Computed values

formula, space group, theory, net spin moment [Bohr magnetons per atom]
Sc2Mg, I4/mmm, r2SCAN, 0.4
Sr3Ca5Mn8O21, P1, r2SCAN+U, 0.8
CeP5O14, P1, r2SCAN+U, 0.1
Nb₃MoSe₈, Pm, r2SCAN+rVV10, 0.0
PuRhGa, P-62m, r2SCAN, 0.0
Ba₂CuWO₆, C2, r2SCAN+U, 0.0
Ra2EuUO6, P21/c, r2SCAN, 0.7
ordered Hf₀.₅Ti₀.₅Pd₃, P4/mmm, r2SCAN, 0.0
Rb5Ce2Br12, C2/m, r2SCAN+U, 0.1
CaMn₃Al₉, C2/m, r2SCAN, 0.0
TaWSe₄, P-6m2, r2SCAN+rVV10, 0.1
InIrO4, P2/c, r2SCAN, 0.0
Ca₅Bi₃, P6₃/mcm, r2SCAN+rVV10, 0.1
CrNiRu₃, P2₁/m, r2SCAN, 0.1
GdCo3Ga2, P6/mmm, r2SCAN, 0.7
Cs2Ag2VTe4, C222, r2SCAN+rVV10, 0.1